Calculated properties

compound & space group & system & theory & remark & result \\
\hline
CdHgSe2 & P3m1 & - & AM05 & doubtful: it includes the strain energy of another functional's geometry & E_f -0.40 eV atom⁻¹ \\
CsLaCdN₂ (100) surface & Cmc2₁ & 5.6-Å-thick slab & GGA-PBE & doubtful: it includes the strain energy of another functional's geometry & γ_surf 0.80 J/m² \\
ordered Ba₀.₅Ca₀.₅ (110) surface & Pm-3m & 13.1-Å-thick slab & GGA-PBEsol & - & nearest-neighbor distance averaged over all atoms 3.904 angstrom; height difference between the highest and lowest nuclei in the film 10.13 angstrom; shortest nearest-neighbor distance 3.872 angstrom \\
VSeS & P-6m2 & neutral vacancy on the selenium sublattice (v(Se)) (site 2 of 2), 36-atom simulation cell, with respect to the elemental phases & MACE-MPA-0 (machine-learned potential) & doubtful: it includes the strain energy of another functional's geometry & defect formation enthalpy ΔHf 1.03 eV \\
rutile CrO2 & P42/mnm & (100) surface, 8.8 Å film & GGA-PBE & doubtful: it includes the strain energy of another functional's geometry & γ_surf 1.03 J/m² \\
In₄Ga₂TeSe₅ & Cm & isolated sheet, thickness 1 layer & optB88-vdW & - & cleavage energy Ecl 0.28 J/m² \\
LiCuClBr (11-20) surface & P3m1 & 9.7-Å-thick slab & GGA-PBEsol & - & γ_surf 0.10 J/m² \\
LiAgTa2O6 & R32 & - & GGA-PBEsol & - & effective mass of electrons 0.60 m_e \\